r2SCAN gives Ga$_{4}$Mg$_{7}$Ba$_{2}$Rb$_{2}$F$_{24}$ in Fd-3m a mass per unit volume of 4.22 g/cm^3, a decomposition energy ΔE$_{d}$ (compound minus competing phases) of 112 meV per atom and a cohesive energy (E$_{coh}$) of 4.61 eV atom⁻¹. r2SCAN predicts that ReTa$_{3}$ in P4/mmm has a mass per unit volume of 17.75 g/cm^3, a decomposition energy ΔE$_{d}$ (compound minus competing phases) of 18 meV per atom, a cohesive energy (E$_{coh}$) of 8.14 eV atom⁻¹ and a DOS(E$_{F}$) of 0.59 per eV per atom. r2SCAN predicts that Fe2CoNi in Fm-3m has a mass per unit volume of 8.31 g/cm^3, a decomposition energy ΔE$_{d}$ (compound minus competing phases) of 89 meV per atom, a cohesive energy (E$_{coh}$) of 4.74 eV atom⁻¹ and a DOS(E$_{F}$) of 1.28 per eV per atom. Experimentally, Te2SeO7 (Pmn21) has a density of 4.82 g/cm³ (directly measured density, not X-ray). r²SCAN+D4 gives Te$_{2}$SeO$_{7}$ in Pmn2$_{1}$ a mass per unit volume of 4.86 g/cm^3 and a decomposition energy ΔE$_{d}$ (compound minus competing phases) of 32 meV per atom. r2SCAN predicts that AlIn$_{2}$F$_{9}$ in P321 has a mass per unit volume of 3.85 g/cm^3, a decomposition energy ΔE$_{d}$ (compound minus competing phases) of 27 meV per atom and a cohesive energy (E$_{coh}$) of 4.49 eV atom⁻¹. r2SCAN predicts that NbSe$_{4}$ in P4/mcc has a mass per unit volume of 5.95 g/cm^3, a decomposition energy ΔE$_{d}$ (compound minus competing phases) of 49 meV per atom, a cohesive energy (E$_{coh}$) of 3.91 eV atom⁻¹ and a DOS(E$_{F}$) of 0.23 per eV per atom. r2SCAN gives Al$_{5}$CuO$_{8}$ in F-43m a mass per unit volume of 4.22 g/cm^3, a decomposition energy ΔE$_{d}$ (compound minus competing phases) of 115 meV per atom and a cohesive energy (E$_{coh}$) of 6.08 eV atom⁻¹. r2SCAN predicts that AlAg$_{2}$BTe$_{4}$ in I-4 has a mass per unit volume of 5.77 g/cm^3, a decomposition energy ΔE$_{d}$ (compound minus competing phases) of 99 meV per atom and a cohesive energy (E$_{coh}$) of 3.21 eV atom⁻¹. r2SCAN gives Zn$_{9}$Cu$_{6}$Mg$_{2}$Ca$_{2}$ in R-3m a mass per unit volume of 6.25 g/cm^3, a decomposition energy ΔE$_{d}$ (compound minus competing phases) of 48 meV per atom, a cohesive energy (E$_{coh}$) of 2.50 eV atom⁻¹ and a DOS(E$_{F}$) of 0.36 per eV per atom. r2SCAN gives La$_{2}$P$_{3}$N$_{7}$ in P-42$_{1}$m a mass per unit volume of 5.19 g/cm^3, a decomposition energy ΔE$_{d}$ (compound minus competing phases) of 25 meV per atom and a cohesive energy (E$_{coh}$) of 5.53 eV atom⁻¹. r2SCAN predicts that SrMg$_{2}$P$_{2}$O$_{8}$ in P-3 has a mass per unit volume of 2.92 g/cm^3, a decomposition energy ΔE$_{d}$ (compound minus competing phases) of 24 meV per atom and a cohesive energy (E$_{coh}$) of 5.59 eV atom⁻¹. r2SCAN gives PdMg$_{4}$La in Pmma a mass per unit volume of 4.01 g/cm^3, a decomposition energy ΔE$_{d}$ (compound minus competing phases) of 14 meV per atom, a cohesive energy (E$_{coh}$) of 2.84 eV atom⁻¹ and a DOS(E$_{F}$) of 0.70 per eV per atom.